B3LYP-D4/C-PCM with 12 explicit outer waters run on aqueous [Ru(C2H3N3)(OH)(H2O)4]²⁺, octahedral, doublet, ligand bound by 1 ring N, protonated at ring N; ligand, in any protonation state: 1,2,4-triazole finished: avg. d(Ru–N_ring) = 2.047 Å, mean Ru–O(hydroxo) distance = 1.966 Å, average Ru–O distance to the coordinated water molecules = 2.085 Å, number of solute–outer water hydrogen bonds with the solute as donor = 9, number of H-bonds accepted by the solute from the outer waters = 3
B3LYP-D4/C-PCM with 12 explicit outer waters run on aqueous [Ru(C6H5N3)(OH)(H2O)4]²⁺, octahedral, doublet, ligand bound by 1 ring N, protonated at ring N; ligand, in any protonation state: benzotriazole finished: avg. d(Ru–N_ring) = 2.028 Å, mean Ru–O(hydroxo) distance = 1.950 Å, average Ru–O distance to the coordinated water molecules = 2.095 Å, number of solute–outer water hydrogen bonds with the solute as donor = 9, number of H-bonds accepted by the solute from the outer waters = 3
B3LYP-D4/C-PCM with 12 explicit outer waters run on [Ru(C2H3N3)2(H2O)4]³⁺(aq), octahedral, doublet, ligand bound by 2 ring N, protonated at ring N ×2; ligand, in any protonation state: 1,2,4-triazole finished: avg. d(Ru–N_ring) = 2.024 Å, average Ru–O distance to the coordinated water molecules = 2.080 Å, number of solute–outer water hydrogen bonds with the solute as donor = 9, number of H-bonds accepted by the solute from the outer waters = 2